Relaxed structures from a DFT study of Ga on Ag's site at the coherent twin boundary on (111) in Ag (Fm-3m)

They can include metastable forms, forms that only their symmetry keeps from distorting, and reference structures, such as a clean host or a free molecule. Many lattices were held, and may come from another functional. Learned potentials proposed many of the starting structures, and made any amorphous part.

A periodic cell with the fault and a point defect at one site (167 Ag and 1 Ga atoms), relaxed in r2SCAN:
168
Lattice="8.7106 -5.0291 0 0 10.0582 0 0 0 33.2291" pbc="T T T"
Ag 5.81 -3.354 2.362
Ag 1.45 -0.837 2.362
Ag 4.357 -0.839 2.354
Ag 7.259 -0.837 2.354
Ag 0 1.674 2.362
Ag 2.901 1.675 2.362
Ag 5.806 1.676 2.354
Ag 1.452 4.192 2.354
Ag 4.354 4.19 2.354
Ag 7.261 4.192 2.362
Ag 0 6.709 2.362
Ag 2.905 6.705 2.354
Ag 7.268 -4.196 4.745
Ag 2.913 -1.682 4.722
Ag 5.812 -1.678 4.728
Ag 1.442 0.833 4.745
Ag 4.352 0.835 4.728
Ag 7.258 0.843 4.728
Ag 5.798 3.347 4.722
Ag 0 3.363 4.722
Ag 2.899 3.351 4.728
Ag 1.453 5.872 4.728
Ag 4.359 5.864 4.728
Ag 0 8.393 4.745
Ag 4.358 -2.516 7.103
Ag 7.27 -2.527 7.103
Ga 0 0 7.103
Ag 2.888 -0.003 7.103
Ag 5.807 0 7.103
Ag 1.441 2.502 7.103
Ag 4.352 2.513 7.103
Ag 7.264 2.53 7.103
Ag 0 5.033 7.103
Ag 2.904 5.029 7.103
Ag 5.823 5.026 7.103
Ag 1.447 7.559 7.103
Ag 7.268 -4.196 9.46
Ag 2.913 -1.682 9.483
Ag 5.812 -1.678 9.477
Ag 1.442 0.833 9.46
Ag 4.352 0.835 9.477
Ag 7.258 0.843 9.477
Ag 5.798 3.347 9.483
Ag 0 3.363 9.483
Ag 2.899 3.351 9.477
Ag 1.453 5.872 9.477
Ag 4.359 5.864 9.477
Ag 0 8.393 9.46
Ag 5.81 -3.354 11.843
Ag 1.45 -0.837 11.843
Ag 0 1.674 11.843
Ag 2.901 1.675 11.843
Ag 7.261 4.192 11.843
Ag 0 6.709 11.843
Ag 4.357 -0.839 11.851
Ag 7.259 -0.837 11.851
Ag 5.806 1.676 11.851
Ag 1.452 4.192 11.851
Ag 4.354 4.19 11.851
Ag 2.905 6.705 11.851
Ag 4.357 -2.516 14.22
Ag 7.26 -2.515 14.219
Ag 0 0 14.222
Ag 2.902 0 14.219
Ag 5.807 0 14.221
Ag 1.451 2.514 14.219
Ag 4.354 2.514 14.22
Ag 7.259 2.516 14.219
Ag 0 5.031 14.22
Ag 2.904 5.029 14.221
Ag 5.808 5.029 14.219
Ag 1.451 7.545 14.219
Ag 7.259 -4.191 16.594
Ag 2.904 -1.676 16.593
Ag 5.808 -1.676 16.593
Ag 1.452 0.838 16.594
Ag 4.355 0.838 16.593
Ag 7.259 0.839 16.593
Ag 0 3.353 16.593
Ag 2.903 3.353 16.593
Ag 5.807 3.353 16.593
Ag 1.452 5.868 16.593
Ag 4.356 5.867 16.593
Ag 0 8.381 16.594
Ag 5.807 -3.353 18.967
Ag 1.452 -0.838 18.967
Ag 4.356 -0.838 18.966
Ag 7.258 -0.838 18.966
Ag 0 1.677 18.967
Ag 2.904 1.676 18.967
Ag 5.807 1.676 18.966
Ag 1.452 4.191 18.966
Ag 4.355 4.191 18.966
Ag 7.258 4.191 18.967
Ag 0 6.705 18.967
Ag 2.903 6.705 18.966
Ag 4.355 -2.514 21.34
Ag 7.259 -2.515 21.34
Ag 0 0 21.341
Ag 2.903 0 21.34
Ag 5.807 0 21.34
Ag 1.452 2.514 21.34
Ag 4.356 2.515 21.34
Ag 7.259 2.515 21.34
Ag 0 5.029 21.34
Ag 2.904 5.029 21.34
Ag 5.807 5.029 21.34
Ag 1.452 7.544 21.34
Ag 7.258 -4.19 23.717
Ag 2.903 -1.676 23.717
Ag 5.807 -1.676 23.717
Ag 1.453 0.839 23.717
Ag 4.355 0.838 23.717
Ag 7.259 0.838 23.717
Ag 0 3.352 23.717
Ag 2.903 3.353 23.717
Ag 5.808 3.353 23.717
Ag 1.452 5.868 23.717
Ag 4.355 5.867 23.717
Ag 0 8.381 23.717
Ag 4.355 -2.514 26.094
Ag 7.259 -2.515 26.094
Ag 0 0 26.093
Ag 2.903 0 26.094
Ag 5.807 0 26.094
Ag 1.452 2.514 26.094
Ag 4.356 2.515 26.094
Ag 7.259 2.515 26.094
Ag 0 5.029 26.094
Ag 2.904 5.029 26.094
Ag 5.807 5.029 26.094
Ag 1.452 7.544 26.094
Ag 5.807 -3.353 28.467
Ag 1.452 -0.838 28.467
Ag 4.356 -0.838 28.468
Ag 7.258 -0.838 28.468
Ag 0 1.677 28.467
Ag 2.904 1.676 28.467
Ag 5.807 1.676 28.468
Ag 1.452 4.191 28.468
Ag 4.355 4.191 28.468
Ag 7.258 4.191 28.467
Ag 0 6.705 28.467
Ag 2.903 6.705 28.468
Ag 7.259 -4.191 30.84
Ag 2.904 -1.676 30.842
Ag 5.808 -1.676 30.842
Ag 1.452 0.838 30.84
Ag 4.355 0.838 30.842
Ag 7.259 0.839 30.842
Ag 0 3.353 30.842
Ag 2.903 3.353 30.842
Ag 5.807 3.353 30.842
Ag 1.452 5.868 30.842
Ag 4.356 5.867 30.842
Ag 0 8.381 30.84
Ag 4.357 -2.516 33.214
Ag 7.26 -2.515 33.215
Ag 0 0 33.213
Ag 2.902 0 33.215
Ag 5.807 0 33.213
Ag 1.451 2.514 33.215
Ag 4.354 2.514 33.214
Ag 7.259 2.516 33.215
Ag 0 5.031 33.214
Ag 2.904 5.029 33.213
Ag 5.808 5.029 33.215
Ag 1.451 7.545 33.215

A periodic cell with the fault and a point defect at one site (167 Ag and 1 Ga atoms), relaxed in r2SCAN:
168
Lattice="8.7106 -5.0291 0 0 10.0582 0 0 0 33.2291" pbc="T T T"
Ag 4.363 -0.843 2.348
Ag 1.452 4.2 2.348
Ag 7.251 4.187 2.348
Ag 5.811 -3.355 2.357
Ag 1.452 -0.827 2.369
Ag 7.263 -0.84 2.357
Ag 0.009 1.671 2.369
Ag 2.894 1.671 2.369
Ag 5.803 1.674 2.357
Ag 4.351 4.189 2.357
Ag 0 6.71 2.357
Ag 2.904 6.71 2.357
Ag 7.275 -4.191 4.726
Ag 2.896 -1.663 4.726
Ag 5.807 -1.677 4.726
Ga 1.452 0.838 4.729
Ag 4.34 0.838 4.726
Ag 7.259 0.838 4.726
Ag 0.008 3.339 4.726
Ag 2.896 3.339 4.726
Ag 5.807 3.353 4.726
Ag 1.452 5.868 4.726
Ag 4.355 5.867 4.726
Ag 0.008 8.395 4.726
Ag 4.352 -2.512 7.099
Ag 7.252 -2.51 7.109
Ag 0.009 0.005 7.089
Ag 2.895 0.005 7.089
Ag 5.803 0.002 7.099
Ag 1.452 2.504 7.089
Ag 4.362 2.519 7.109
Ag 7.262 2.517 7.099
Ag 0.001 5.025 7.099
Ag 2.903 5.025 7.099
Ag 5.811 5.031 7.099
Ag 1.452 7.535 7.109
Ag 7.261 -4.192 9.474
Ag 2.903 -1.674 9.474
Ag 5.805 -1.675 9.479
Ag 1.452 0.838 9.474
Ag 4.353 0.837 9.474
Ag 7.259 0.838 9.476
Ag 0.002 3.351 9.474
Ag 2.902 3.351 9.474
Ag 5.809 3.354 9.479
Ag 1.452 5.865 9.479
Ag 4.355 5.867 9.476
Ag 0 8.384 9.474
Ag 5.808 -3.353 11.848
Ag 1.452 -0.838 11.848
Ag 4.355 -0.838 11.849
Ag 7.259 -0.839 11.848
Ag 0 1.676 11.848
Ag 2.903 1.676 11.848
Ag 5.806 1.676 11.848
Ag 1.452 4.19 11.849
Ag 4.355 4.191 11.848
Ag 7.259 4.191 11.849
Ag 0 6.706 11.848
Ag 2.903 6.706 11.848
Ag 4.355 -2.515 14.221
Ag 7.259 -2.515 14.221
Ag 0 0 14.222
Ag 2.904 0 14.222
Ag 5.807 0 14.221
Ag 1.452 2.515 14.222
Ag 4.355 2.514 14.221
Ag 7.259 2.514 14.221
Ag 0 5.029 14.221
Ag 2.904 5.029 14.221
Ag 5.807 5.029 14.221
Ag 1.452 7.544 14.221
Ag 7.259 -4.191 16.595
Ag 2.904 -1.676 16.595
Ag 5.807 -1.676 16.594
Ag 1.452 0.838 16.595
Ag 4.356 0.838 16.595
Ag 7.259 0.838 16.594
Ag 0 3.353 16.595
Ag 2.904 3.353 16.595
Ag 5.807 3.353 16.594
Ag 1.452 5.867 16.594
Ag 4.355 5.867 16.594
Ag 0 8.382 16.595
Ag 5.807 -3.353 18.968
Ag 1.452 -0.839 18.968
Ag 4.355 -0.838 18.968
Ag 7.259 -0.838 18.968
Ag 0 1.677 18.968
Ag 2.904 1.677 18.968
Ag 5.807 1.676 18.968
Ag 1.452 4.19 18.968
Ag 4.355 4.191 18.968
Ag 7.259 4.191 18.968
Ag 0 6.705 18.968
Ag 2.904 6.705 18.968
Ag 4.355 -2.515 21.341
Ag 7.259 -2.515 21.341
Ag -0.001 0 21.341
Ag 2.904 0 21.341
Ag 5.807 0 21.341
Ag 1.452 2.515 21.341
Ag 4.355 2.514 21.341
Ag 7.259 2.515 21.341
Ag 0 5.029 21.341
Ag 2.904 5.029 21.341
Ag 5.807 5.029 21.341
Ag 1.452 7.544 21.341
Ag 7.259 -4.191 23.718
Ag 2.903 -1.676 23.718
Ag 5.807 -1.676 23.718
Ag 1.452 0.838 23.717
Ag 4.355 0.838 23.718
Ag 7.259 0.838 23.718
Ag 0 3.352 23.718
Ag 2.904 3.352 23.718
Ag 5.807 3.353 23.718
Ag 1.452 5.867 23.718
Ag 4.355 5.867 23.718
Ag 0 8.382 23.718
Ag 4.355 -2.515 26.095
Ag 7.259 -2.515 26.094
Ag 0 0 26.095
Ag 2.904 0 26.095
Ag 5.807 0 26.095
Ag 1.452 2.515 26.095
Ag 4.355 2.515 26.094
Ag 7.259 2.514 26.095
Ag 0 5.029 26.095
Ag 2.904 5.029 26.095
Ag 5.807 5.03 26.095
Ag 1.452 7.544 26.094
Ag 5.807 -3.353 28.468
Ag 1.452 -0.839 28.467
Ag 4.355 -0.838 28.468
Ag 7.259 -0.838 28.468
Ag -0.001 1.677 28.467
Ag 2.904 1.677 28.467
Ag 5.807 1.676 28.468
Ag 1.452 4.191 28.468
Ag 4.355 4.191 28.468
Ag 7.259 4.191 28.468
Ag 0 6.706 28.468
Ag 2.904 6.706 28.468
Ag 7.26 -4.191 30.842
Ag 2.903 -1.676 30.842
Ag 5.808 -1.677 30.842
Ag 1.452 0.838 30.838
Ag 4.355 0.838 30.842
Ag 7.259 0.838 30.841
Ag 0.001 3.352 30.842
Ag 2.903 3.352 30.842
Ag 5.806 3.352 30.842
Ag 1.452 5.868 30.842
Ag 4.355 5.867 30.841
Ag 0 8.383 30.842
Ag 4.357 -2.516 33.211
Ag 7.262 -2.516 33.216
Ag 0.002 0.001 33.216
Ag 2.902 0.001 33.216
Ag 5.809 -0.001 33.211
Ag 1.452 2.512 33.216
Ag 4.352 2.513 33.216
Ag 7.258 2.513 33.211
Ag 0 5.031 33.211
Ag 2.904 5.031 33.211
Ag 5.806 5.029 33.211
Ag 1.452 7.547 33.216

A periodic cell with the fault and a point defect at one site (167 Ag and 1 Ga atoms), relaxed in r2SCAN:
168
Lattice="8.7106 -5.0291 0 0 10.0582 0 0 0 33.2291" pbc="T T T"
Ag 5.807 -3.353 2.354
Ag 1.46 -0.825 2.354
Ag 4.348 -0.825 2.354
Ag 7.259 -0.838 2.354
Ag 0.016 1.676 2.354
Ga 2.904 1.676 2.351
Ag 5.791 1.676 2.354
Ag 1.46 4.177 2.354
Ag 4.348 4.177 2.354
Ag 7.259 4.191 2.354
Ag 0 6.705 2.354
Ag 2.904 6.706 2.354
Ag 7.263 -4.188 4.723
Ag 5.803 -1.674 4.723
Ag 8.703 -1.672 4.732
Ag 1.461 0.844 4.712
Ag 4.346 0.844 4.712
Ag 7.255 0.841 4.723
Ag 2.904 3.342 4.712
Ag 5.815 3.357 4.732
Ag 1.452 5.863 4.723
Ag 4.355 5.863 4.723
Ag 0.004 8.384 4.723
Ag 2.904 8.373 4.732
Ag 7.257 -2.514 7.102
Ag 0.003 0.002 7.097
Ag 2.904 0.002 7.097
Ag 5.804 0.002 7.097
Ag 8.709 0.001 7.102
Ag 1.453 2.514 7.097
Ag 4.354 2.514 7.097
Ag 7.261 2.515 7.102
Ag 2.904 5.026 7.097
Ag 5.809 5.03 7.102
Ag 1.452 7.542 7.102
Ag 4.356 7.542 7.102
Ag 7.259 -4.191 9.476
Ag 2.904 -1.675 9.475
Ag 5.807 -1.676 9.476
Ag 1.452 0.838 9.476
Ag 4.355 0.838 9.476
Ag 7.258 0.838 9.476
Ag 0.001 3.352 9.475
Ag 2.904 3.352 9.476
Ag 5.806 3.352 9.475
Ag 1.452 5.867 9.476
Ag 4.355 5.867 9.476
Ag 0 8.382 9.476
Ag 5.807 -3.353 11.849
Ag 1.452 -0.838 11.849
Ag 4.356 -0.838 11.849
Ag 7.259 -0.838 11.849
Ag 0 1.676 11.849
Ag 2.904 1.676 11.85
Ag 5.807 1.676 11.849
Ag 1.452 4.191 11.849
Ag 4.355 4.191 11.849
Ag 7.258 4.191 11.849
Ag 0 6.705 11.849
Ag 2.904 6.706 11.849
Ag 4.356 -2.515 14.222
Ag 7.259 -2.515 14.222
Ag 0 0 14.222
Ag 2.904 0 14.223
Ag 5.807 0 14.222
Ag 1.452 2.515 14.223
Ag 4.355 2.515 14.223
Ag 7.259 2.514 14.222
Ag 0 5.029 14.222
Ag 2.904 5.029 14.222
Ag 5.807 5.029 14.222
Ag 1.452 7.543 14.222
Ag 7.259 -4.191 16.595
Ag 2.904 -1.676 16.595
Ag 5.807 -1.676 16.595
Ag 1.451 0.838 16.596
Ag 4.356 0.838 16.596
Ag 7.259 0.839 16.595
Ag 0.001 3.352 16.595
Ag 2.904 3.353 16.596
Ag 5.807 3.352 16.595
Ag 1.452 5.867 16.595
Ag 4.356 5.867 16.595
Ag 0 8.382 16.595
Ag 5.807 -3.353 18.969
Ag 1.452 -0.838 18.969
Ag 4.355 -0.838 18.969
Ag 7.259 -0.838 18.969
Ag 0 1.676 18.969
Ag 2.904 1.676 18.969
Ag 5.807 1.676 18.969
Ag 1.452 4.191 18.969
Ag 4.355 4.191 18.969
Ag 7.259 4.191 18.969
Ag 0 6.705 18.969
Ag 2.904 6.706 18.969
Ag 4.356 -2.514 21.342
Ag 7.259 -2.515 21.342
Ag 0.001 0 21.342
Ag 2.904 -0.001 21.341
Ag 5.807 0 21.342
Ag 1.451 2.515 21.341
Ag 4.356 2.515 21.341
Ag 7.259 2.514 21.342
Ag 0 5.029 21.342
Ag 2.904 5.029 21.342
Ag 5.807 5.029 21.342
Ag 1.452 7.544 21.342
Ag 7.259 -4.191 23.719
Ag 2.904 -1.676 23.718
Ag 5.807 -1.677 23.719
Ag 1.452 0.838 23.718
Ag 4.355 0.838 23.718
Ag 7.259 0.838 23.719
Ag 0 3.353 23.718
Ag 2.904 3.353 23.718
Ag 5.807 3.353 23.718
Ag 1.451 5.867 23.719
Ag 4.356 5.867 23.719
Ag 0 8.381 23.719
Ag 4.355 -2.514 26.096
Ag 7.259 -2.515 26.096
Ag 0 0 26.096
Ag 2.904 -0.001 26.095
Ag 5.807 0 26.096
Ag 1.451 2.515 26.095
Ag 4.356 2.515 26.095
Ag 7.259 2.514 26.096
Ag 0 5.029 26.096
Ag 2.904 5.029 26.096
Ag 5.807 5.029 26.096
Ag 1.452 7.544 26.096
Ag 5.807 -3.353 28.468
Ag 1.452 -0.838 28.469
Ag 4.355 -0.838 28.469
Ag 7.26 -0.839 28.469
Ag 0.001 1.676 28.469
Ag 2.904 1.676 28.465
Ag 5.806 1.676 28.469
Ag 1.452 4.191 28.469
Ag 4.355 4.191 28.469
Ag 7.258 4.19 28.469
Ag 0 6.705 28.468
Ag 2.904 6.707 28.469
Ag 2.904 -1.673 30.844
Ag 5.808 -1.677 30.839
Ag 1.453 0.839 30.843
Ag 4.354 0.839 30.843
Ag 7.26 0.838 30.839
Ag 0.003 3.351 30.844
Ag 2.904 3.351 30.843
Ag 5.804 3.351 30.844
Ag 8.709 3.352 30.839
Ag 1.451 5.869 30.839
Ag 4.356 5.869 30.839
Ag 7.257 5.867 30.839
Ag 4.356 -2.51 33.213
Ag 7.263 -2.517 33.213
Ag 2.904 0.011 33.224
Ag 5.815 -0.004 33.204
Ag 1.461 2.509 33.224
Ag 4.346 2.509 33.224
Ag 7.255 2.512 33.213
Ag 0.004 5.027 33.213
Ag 2.904 5.038 33.204
Ag 5.803 5.027 33.213
Ag 8.703 5.025 33.204
Ag 1.452 7.548 33.213

A periodic cell with the fault and a point defect at one site (167 Ag and 1 Ga atoms), relaxed in r2SCAN:
168
Lattice="8.7106 -5.0291 0 0 10.0582 0 0 0 33.2291" pbc="T T T"
Ag 1.443 -0.833 2.34
Ag 0 1.666 2.34
Ag 7.268 4.196 2.34
Ag 5.8 -3.348 2.36
Ag 4.351 -0.836 2.351
Ag 7.259 -0.843 2.351
Ag 2.911 1.681 2.36
Ag 5.811 1.678 2.351
Ag 1.452 4.186 2.351
Ag 4.359 4.193 2.351
Ag 0 6.697 2.36
Ag 2.899 6.708 2.351
Ag 7.261 -4.192 4.721
Ag 2.901 -1.675 4.72
Ag 5.806 -1.675 4.726
Ag 1.45 0.837 4.721
Ag 4.357 0.839 4.726
Ag 7.258 0.837 4.726
Ag 0 3.349 4.72
Ag 2.905 3.354 4.726
Ag 5.81 3.354 4.72
Ag 1.452 5.866 4.726
Ag 4.354 5.868 4.726
Ag 0 8.384 4.721
Ag 4.354 -2.514 7.099
Ag 7.259 -2.515 7.098
Ag 0 0 7.103
Ag 2.903 0.001 7.098
Ag 5.807 0 7.1
Ag 1.452 2.514 7.098
Ag 4.356 2.515 7.099
Ag 7.26 2.515 7.098
Ag 0 5.028 7.099
Ag 2.904 5.029 7.1
Ag 5.808 5.03 7.098
Ag 1.451 7.544 7.098
Ag 7.258 -4.191 9.478
Ag 2.903 -1.676 9.476
Ag 5.807 -1.676 9.476
Ag 1.452 0.839 9.478
Ag 4.355 0.838 9.476
Ag 7.259 0.838 9.476
Ag 0 3.352 9.476
Ag 2.903 3.353 9.476
Ag 5.808 3.353 9.476
Ag 1.452 5.867 9.476
Ag 4.355 5.867 9.476
Ag 0 8.381 9.478
Ag 5.807 -3.353 11.85
Ag 1.452 -0.838 11.85
Ag 4.355 -0.838 11.849
Ag 7.259 -0.838 11.849
Ag 0 1.677 11.85
Ag 2.904 1.676 11.85
Ag 5.807 1.676 11.849
Ag 1.452 4.191 11.849
Ag 4.355 4.191 11.849
Ag 7.258 4.191 11.85
Ag 0 6.705 11.85
Ag 2.903 6.705 11.849
Ag 4.355 -2.514 14.223
Ag 7.259 -2.515 14.222
Ag 0 0 14.223
Ag 2.903 0 14.222
Ag 5.807 0 14.223
Ag 1.452 2.514 14.222
Ag 4.356 2.515 14.223
Ag 7.259 2.515 14.222
Ag 0 5.029 14.223
Ag 2.904 5.029 14.223
Ag 5.807 5.029 14.222
Ag 1.452 7.544 14.222
Ag 7.258 -4.19 16.596
Ag 2.903 -1.676 16.596
Ag 5.808 -1.676 16.596
Ag 1.453 0.839 16.596
Ag 4.355 0.838 16.596
Ag 7.259 0.839 16.596
Ag 0 3.352 16.596
Ag 2.903 3.353 16.596
Ag 5.808 3.353 16.596
Ag 1.452 5.868 16.596
Ag 4.356 5.867 16.596
Ag 0 8.381 16.596
Ag 5.808 -3.353 18.969
Ag 1.452 -0.838 18.969
Ag 4.355 -0.838 18.969
Ag 7.259 -0.838 18.969
Ag 0 1.677 18.969
Ag 2.903 1.676 18.969
Ag 5.807 1.676 18.969
Ag 1.452 4.191 18.969
Ag 4.355 4.191 18.969
Ag 7.258 4.191 18.969
Ag 0 6.706 18.969
Ag 2.903 6.705 18.969
Ag 4.356 -2.515 21.343
Ag 7.259 -2.514 21.342
Ag 0 0 21.342
Ag 2.904 0 21.342
Ag 5.807 0 21.343
Ag 1.452 2.515 21.342
Ag 4.355 2.514 21.343
Ag 7.259 2.514 21.342
Ag 0 5.029 21.343
Ag 2.904 5.029 21.343
Ag 5.807 5.029 21.342
Ag 1.452 7.544 21.342
Ag 7.258 -4.191 23.719
Ag 2.904 -1.676 23.719
Ag 5.808 -1.676 23.72
Ag 1.452 0.839 23.719
Ag 4.355 0.837 23.72
Ag 7.258 0.839 23.72
Ag 0 3.353 23.719
Ag 2.903 3.353 23.72
Ag 5.807 3.353 23.719
Ag 1.452 5.868 23.72
Ag 4.356 5.867 23.72
Ag 0 8.381 23.719
Ag 4.356 -2.515 26.097
Ag 7.26 -2.515 26.097
Ag 0 0 26.093
Ag 2.903 0 26.097
Ag 5.807 0 26.096
Ag 1.451 2.514 26.097
Ag 4.354 2.514 26.097
Ag 7.259 2.515 26.097
Ag 0 5.03 26.097
Ag 2.904 5.029 26.096
Ag 5.808 5.029 26.097
Ag 1.452 7.544 26.097
Ag 5.81 -3.355 28.472
Ag 1.45 -0.837 28.471
Ag 4.357 -0.839 28.467
Ag 7.258 -0.837 28.467
Ag 0 1.674 28.471
Ag 2.9 1.675 28.472
Ag 5.806 1.675 28.467
Ag 1.452 4.193 28.467
Ag 4.354 4.19 28.467
Ag 7.261 4.192 28.471
Ag 0 6.709 28.472
Ag 2.905 6.704 28.467
Ag 2.911 -1.681 30.833
Ag 5.811 -1.679 30.842
Ag 4.351 0.836 30.842
Ag 7.259 0.843 30.842
Ag 5.8 3.348 30.833
Ag 0 3.361 30.833
Ag 2.899 3.351 30.842
Ag 1.452 5.872 30.842
Ag 4.359 5.865 30.842
Ag 7.268 -4.196 30.853
Ag 1.442 0.833 30.853
Ag 0 8.393 30.853
Ag 4.355 -2.515 33.211
Ag 7.267 -2.528 33.211
Ga 0 0 33.213
Ag 2.888 0 33.211
Ag 5.807 0 33.21
Ag 1.444 2.501 33.211
Ag 4.355 2.515 33.211
Ag 7.267 2.528 33.211
Ag 0 5.029 33.211
Ag 2.904 5.029 33.21
Ag 5.823 5.029 33.211
Ag 1.444 7.557 33.211
